{"formula": "cubic CoPtAl2", "sg": "Fm-3m, cubic", "xc": "optB88-vdW", "softest optical mode frequency at q = 0 (negative if unstable) [cm^-1]": 156.3}
{"formula": "trigonal Ge5Si", "sg": "P3m1, trigonal", "case": "ε_biax = +0.75% in the (11-20) plane", "xc": "GGA-PBE", "softest optical mode frequency at q = 0 (negative if unstable) [cm^-1]": 56.81}
{"formula": "cubic In4SbP3", "sg": "P-43m, cubic", "case": "+2.4% biaxial (001) strain at constant perpendicular cell length", "xc": "PET-OMat-S (machine-learned potential)", "softest optical mode frequency at q = 0 (negative if unstable) [cm^-1]": 56.84}
{"formula": "Mg2SnSiN4", "sg": "I-4", "case": "+0.75% uniaxial strain along [100]", "xc": "PET-OMat-S+D3(BJ) (machine-learned potential)", "softest optical mode frequency at q = 0 (negative if unstable) [cm^-1]": 223.0}
{"formula": "trigonal Cd2STe", "sg": "P3m1, trigonal", "case": "ε_biax = +4.5% in the (0001) plane", "xc": "MACE-MPA-0 (machine-learned potential)", "softest optical mode frequency at q = 0 (negative if unstable) [cm^-1]": 34.05}
{"formula": "monoclinic Ba2SiN2Cl2", "sg": "C2/m, monoclinic", "xc": "GGA-PBE", "softest optical mode frequency at q = 0 (negative if unstable) [cm^-1]": 69.48, "mean electronic dielectric constant ε∞": 3.503, "static refractive index n(0) averaged over directions": 1.872}
{"formula": "trigonal ZrSiGe2", "sg": "P3m1, trigonal", "xc": "GGA-PBE", "softest optical mode frequency at q = 0 (negative if unstable) [cm^-1]": 34.66}
{"formula": "orthorhombic Ga3AsSb2", "sg": "Imm2, orthorhombic", "case": "under uniaxial strain of -2.4% in the [100] direction, other dimensions fixed", "xc": "GGA-PBE", "softest optical mode frequency at q = 0 (negative if unstable) [cm^-1]": 53.05}
{"formula": "ZrPtS4", "sg": "C2/m", "case": "+1.6% uniaxial strain along [001], other dimensions held", "xc": "rVV10", "softest optical mode frequency at q = 0 (negative if unstable) [cm^-1]": -109.4}
{"formula": "orthorhombic YTaPt2", "sg": "Amm2, orthorhombic", "xc": "SevenNet-0 (machine-learned potential)", "softest optical mode frequency at q = 0 (negative if unstable) [cm^-1]": 56.44}
{"formula": "rutile GeO2", "case": "applied [110]–[001] shear of +1.12%", "xc": "GGA-PBEsol", "softest optical mode frequency at q = 0 (negative if unstable) [cm^-1]": 149.0}
{"formula": "γ-Si3N4", "sg": "Fd-3m, cubic", "case": "at 3 GPa", "xc": "GGA-PBEsol", "softest optical mode frequency at q = 0 (negative if unstable) [cm^-1]": 311.9, "mean electronic dielectric constant ε∞": 5.273, "experiment": "Si3N4 (amorphous) at ambient pressure: electronic permittivity 4.2"}
{"formula": "Sb2Te3", "case": "nanosheet", "xc": "r²SCAN", "softest optical mode frequency at q = 0 (negative if unstable) [cm^-1]": 45.04}
{"formula": "Si2CGe", "sg": "I-42d", "case": "-0.75% biaxial strain in the (100) plane", "xc": "PET-OMat-S (machine-learned potential)", "softest optical mode frequency at q = 0 (negative if unstable) [cm^-1]": 146.9}
{"formula": "Au2AlSn", "sg": "P-6m2", "case": "-0.75% uniaxial strain along [0001]", "xc": "GGA-PBEsol", "softest optical mode frequency at q = 0 (negative if unstable) [cm^-1]": 46.69}
{"formula": "Cu2O", "sg": "Pn-3m", "case": "+3% uniaxial strain along [111]", "xc": "rigid-ion Morse (force field)", "softest optical mode frequency at q = 0 (negative if unstable) [cm^-1]": -28.60}
{"formula": "TiNbSi2", "sg": "Immm", "case": "-3.6% uniaxial strain along [010]", "xc": "GGA-PBEsol", "softest optical mode frequency at q = 0 (negative if unstable) [cm^-1]": 96.85}
{"formula": "chalcopyrite MgSiN2", "case": "at 7.5 GPa", "xc": "GGA-PBE", "softest optical mode frequency at q = 0 (negative if unstable) [cm^-1]": 301.5, "mean electronic dielectric constant ε∞": 4.392}
{"formula": "orthorhombic TaNb3N4", "sg": "Cmmm, orthorhombic", "xc": "PET-MAD-S 1.6 (machine-learned potential)", "softest optical mode frequency at q = 0 (negative if unstable) [cm^-1]": -311.3}
{"formula": "hexagonal MgZnO2", "sg": "P-6m2, hexagonal", "case": "under uniaxial strain of +1.6% in the [0001] direction", "xc": "revPBE+D3(BJ)", "softest optical mode frequency at q = 0 (negative if unstable) [cm^-1]": 200.1}
{"formula": "trigonal Al2AsSb", "sg": "P3m1, trigonal", "xc": "LDA", "softest optical mode frequency at q = 0 (negative if unstable) [cm^-1]": 40.42}
{"formula": "trigonal Mg2ZnO3", "sg": "P-3m1, trigonal", "case": "under uniaxial strain of -3.6% in the [0001] direction", "xc": "r²SCAN", "softest optical mode frequency at q = 0 (negative if unstable) [cm^-1]": 157.7, "mean electronic dielectric constant ε∞": 3.442, "static refractive index n(0) averaged over directions": 1.855, "linear birefringence (e-ray index minus o-ray index)": -0.041}
{"formula": "K2NaInAs2", "sg": "Ibam", "xc": "PET-MAD-S 1.6+D3(BJ) (machine-learned potential)", "softest optical mode frequency at q = 0 (negative if unstable) [cm^-1]": 70.37}
{"formula": "tetragonal NaO4I", "sg": "I41/a, tetragonal", "case": "under uniaxial strain of -1.2% in the [110] direction", "xc": "LDA", "softest optical mode frequency at q = 0 (negative if unstable) [cm^-1]": 91.19}